| formula | space group | case | method | remark | top zone-centre optical mode [cm⁻¹] |
|---|---|---|---|---|---|
| La4RhCu3 | Pmm2 | - | HSE06 | without LO-TO splitting | 141 |
| ordered Cd0.4Hg0.6Te0.1S0.3Se0.6 | Pm, monoclinic | - | MACE-MPA-0 (machine-learned potential) | without LO-TO splitting | 243 |
| manganese hafnium tungsten oxide (Mn2HfWO8) | Cmmm, orthorhombic | - | MACE-MPA-0 (machine-learned potential) | without LO-TO splitting | 765 |
| Cu-Pt-Ni-Al compound CuPtNi2Al2 | Amm2, orthorhombic | - | HSE06 | without LO-TO splitting | 346 |
| CrMoIr2 | P2/m | - | PET-OMat-S (machine-learned potential) | without LO-TO splitting | 242 |
| Pd-Cu-Sn compound Pd2CuSn | Fm-3m, cubic | keeping the Ni2CuSn lattice | r2SCAN | without LO-TO splitting | 261 |
| AgCuAuSn | Pmmm | - | SG4 | without LO-TO splitting | 169 |
| Pt-Al compound Pt5Al6 | Immm, orthorhombic | - | PBEsol | without LO-TO splitting | 360 |
| AgAlS2O8 | C2/m, monoclinic | - | MACE-MPA-0 (machine-learned potential) | without LO-TO splitting | 1191 |
| BaSmGe2 | Cmcm | - | PET-OMat-S (machine-learned potential) | without LO-TO splitting | 184 |
| yttrium titanium phosphide (Y4TiP5) | I4/m, tetragonal | - | PET-OMat-S (machine-learned potential) | without LO-TO splitting | 317 |
| cesium strontium hydride (CsSrH3) | Pm-3m, cubic | uniaxially strained by +2% along [001] | PBEsol | without LO-TO splitting | 1071 |